Computed values

cubic Rh in Fm$\bar{3}$m, unsupported (100) film with a thickness of 1.33 nm, made, 7 atomic layers by RPBE on rescaled r2SCAN geometries (remark: this method missed its lab check on elements' work functions) -> work function 4.87 eV
amorphous SiO2 with 4.1 OH per nm², phenol adsorbed, 1.45 nm² cell, gas at 10 Pa by transition-state theory on optB88-vdW//r2SCAN+rVV10 (remark: not checked against measurements; one patch of a glass that a learned potential made; the reference surface relaxed to a lower form; the slab has a lower form) -> log10 of the equilibrium fractional coverage by the intact molecule, ignoring reactions (250 °C) -2.1
Cu diffusion along the symmetric tilt grain boundary of hcp Ru with boundary plane (11$\bar{2}$4) and tilt axis [1$\bar{1}$00] by RPBE (remark: the same calculation in r2SCAN missed its lab check) -> segregation energy from its most stable site in bulk Ru (negative if bound) -0.60 eV
4-layer stack of InSe in AbbA BccB AbbA BaaB stacking, sites lettered from the bottom, anions in capitals by rev-vdW-DF2 with spin-orbit coupling (remark: not checked against measurements) -> share of the conduction band minimum on layer 1 from the bottom 24 %, share of the conduction band minimum on layer 2 from the bottom 28 %, share of the conduction band minimum on layer 3 from the bottom 26 %, share of the conduction band minimum on layer 4 from the bottom 22 %